Simulation summary

Calculations on V on Si's site at the Si core of the basal 90° Shockley partial in SiC (P63mc) (4H polytype, Burgers vector 1/3⟨1-100⟩, line along ⟨11-20⟩, glide plane (0001), core structure: glide set, with the single-period reconstruction, one defect per 12.3 Å of line) with HSE06 on r2SCAN geometries (remark: the same calculation in r2SCAN missed its lab check in Si) yield a segregation energy to the dislocation with E_F at VBM + 0.76 eV, sign chosen so that positive means attraction of 1.13 eV and a segregation energy to the dislocation with E_F at VBM + 2.61 eV, sign chosen so that positive means attraction of 0.96 eV.
With r2SCAN, we obtain for Tl on Si's site at the 30° Shockley partial in Si (Fd-3m) (Burgers vector 1/6⟨112⟩, line along ⟨110⟩, glide plane (111), core structure: glide set, with its core atoms paired along the line, one defect per 15.4 Å of line) (remark: this method missed its lab check) a segregation energy to the dislocation with E_F at VBM + 0.14 eV, sign chosen so that positive means attraction of 0.71 eV and a segregation energy to the dislocation with E_F at VBM + 0.73 eV, sign chosen so that positive means attraction of 0.52 eV.
With HSE06 on r2SCAN geometries, we obtain for Zn substituting for Al at the Sb core of a 30° Shockley partial in aluminum antimonide (F4̄3m, #216) (Burgers vector 1/6⟨112⟩, line along ⟨110⟩, glide plane (111), core structure: glide set, with its core atoms paired along the line, one defect per 17.5 Å of line) (remark: the same calculation in r2SCAN missed its lab check in Si; includes the potential of a charged line, which depends on the cell) a binding energy to the dislocation in charge state -1 (positive = attractive) of 0.33 eV.
Calculations on Se on N's site at the threading mixed (a+c) dislocation in AlN (P63mc) (Burgers vector 1/3⟨11-23⟩, line along [0001], glide plane (1-100), lowest core structure found, one defect per 10.0 Å of line) with HSE06 on r2SCAN geometries (remark: the same calculation in r2SCAN missed its lab check in Si; the core shifts or is rebuilt, so it depends on the defects' spacing; may not be converged with the cell's size) yield a segregation energy to the dislocation with E_F at VBM + 1.35 eV, sign chosen so that positive means attraction of 3.14 eV and a segregation energy to the dislocation with E_F at VBM + 4.15 eV, sign chosen so that positive means attraction of 5.60 eV.
Calculations on Ga_P at the P core of the 90° Shockley partial dislocation in indium(III) phosphide (F4̄3m, #216) (Burgers vector 1/6⟨112⟩, line along ⟨110⟩, glide plane (111), core structure: glide set, with the double-period reconstruction, one defect per 16.7 Å of line) with r2SCAN (remark: this method missed its lab check in Si) yield a binding energy to the dislocation in charge state 0 (positive = attractive) of 1.75 eV, a binding energy to the dislocation in charge state -1 (positive = attractive) of 1.84 eV and a binding energy to the dislocation in charge state -2 (positive = attractive) of 1.98 eV.
Calculations on substitutional B on the Ga site at the As core of the Lomer edge dislocation in gallium(III) arsenide (F4̄3m, #216) (Burgers vector 1/2⟨110⟩, line along ⟨110⟩, glide plane (001), core structure: 5/7 ring, one defect per 16.0 Å of line) with r2SCAN (remark: this method missed its lab check in Si; the clean dislocation would itself be charged; the crystal between the cell's cores is strongly sheared) yield a binding energy to the dislocation in charge state 0 (positive = attractive) of 0.97 eV.
Calculations on interstitial beryllium at an a-type threading edge dislocation (TED) in gallium(III) nitride (P6₃mc, #186) (Burgers vector 1/3⟨11-20⟩, line along [0001], glide plane (1-100), core structure: 5/7 ring, one defect per 10.4 Å of line) with HSE06 on r2SCAN geometries (remark: the same calculation in r2SCAN missed its lab check in Si) yield a binding energy to the dislocation, positive if they attract, Fermi level 51% of the way up the gap, charge 0 at the core and +2 in the bulk of 3.87 eV.
Calculations on O substituting for As at the Al core of a 90° Shockley partial in aluminum arsenide (F4̄3m, #216) (Burgers vector 1/6⟨112⟩, line along ⟨110⟩, glide plane (111), core structure: glide set, with the double-period reconstruction, one defect per 16.1 Å of line) with r2SCAN (remark: this method missed its lab check in Si; includes the potential of a charged line, which depends on the cell) yield a binding energy to the dislocation in charge state +1 (positive = attractive) of 1.47 eV.
With r2SCAN, we obtain for sulfur replacing carbon at the Shockley partial of 30° character in carbon (Fd3̄m, #227) (Burgers vector 1/6⟨112⟩, line along ⟨110⟩, glide plane (111), core structure: glide set, with its core atoms paired along the line, one defect per 10.1 Å of line) (remark: this method missed its lab check in Si) a segregation energy to the dislocation with E_F at VBM + 0.07 eV, sign chosen so that positive means attraction of 1.25 eV and a segregation energy to the dislocation with E_F at VBM + 4.16 eV, sign chosen so that positive means attraction of 5.05 eV.
With PBEsol, we obtain for Pt on Nb's site at the 1/2⟨111⟩ screw dislocation in Nb (Im-3m) (Burgers vector 1/2⟨111⟩, line along ⟨111⟩, one defect per 8.5 Å of line) (remark: the same calculation in r2SCAN missed its lab check in other metals; only the best place tried, as it's hardly bound or is repelled) a defect–dislocation binding energy, positive for attraction of -0.10 eV.
With r2SCAN on PBEsol geometries, we obtain for substitutional Co (Ta site) at the 1/2⟨111⟩ dislocation of edge character in tantalum metal (Im3̄m, #229) (Burgers vector b = 1/2⟨111⟩, ξ = ⟨112⟩, glide on (110), linear defect density of 1 per 8.0 Å) (remark: this method missed its lab check) a defect–dislocation binding energy, positive for attraction of 0.78 eV.
Calculations on Co on Au's site at the 1/2⟨110⟩ 60° dislocation in Au (Fm-3m) (Burgers vector 1/2⟨110⟩, line along ⟨110⟩, glide plane (111), one defect per 8.7 Å of line) with r2SCAN on PBEsol geometries (remark: this method missed its lab check in other metals) yield a defect–dislocation binding energy, positive for attraction of 0.09 eV.
Calculations on substitutional Ag on the Ge site at a perfect screw dislocation in germanium (Fd3̄m, #227) (Burgers vector 1/2⟨110⟩, line along ⟨110⟩, core structure: glide set, reconstructed with a double period, one defect per 16.1 Å of line) with r2SCAN (remark: this method missed its lab check in Si; the clean dislocation would itself be charged) yield a binding energy to the dislocation in charge state -1 (positive = attractive) of 1.39 eV.
Calculations on P on B's site at the As core of the 30° Shockley partial in BAs (F-43m) (Burgers vector 1/6⟨112⟩, line along ⟨110⟩, glide plane (111), core structure: glide set, with its core atoms paired along the line, one defect per 13.5 Å of line) with HSE06 on r2SCAN geometries (remark: the same calculation in r2SCAN missed its lab check in Si) yield a binding energy to the dislocation (positive = attractive) for a mid-gap Fermi level, charge state 0 at the core and +2 in the bulk of 1.31 eV, a binding energy to the dislocation in charge state +1 (positive = attractive) of 1.05 eV and a binding energy to the dislocation in charge state 0 (positive = attractive) of 1.90 eV.
With RPBE on PBEsol geometries, we obtain for S substituting for W at a ⟨100⟩ edge dislocation in tungsten (Im3̄m, #229) (b = ⟨100⟩, line direction ⟨011⟩, slip plane (011), defect spacing of 8.9 Å along the line) (remark: the same calculation in r2SCAN missed its lab check) a defect–dislocation binding energy, positive for attraction of 2.82 eV.
Calculations on Fe_Ga at the Ga core of the 30° Shockley partial dislocation in gallium antimonide (F4̄3m, #216) (Burgers vector 1/6⟨112⟩, line along ⟨110⟩, glide plane (111), core structure: glide set, with its core atoms paired along the line, one defect per 17.3 Å of line) with dielectric-dependent r2SCAN hybrid on r2SCAN geometries (remark: the same calculation in r2SCAN missed its lab check in Si; includes the potential of a charged line, which depends on the cell; an electronic state is unsure) yield a binding energy to the dislocation in charge state -1 (positive = attractive) of 0.15 eV.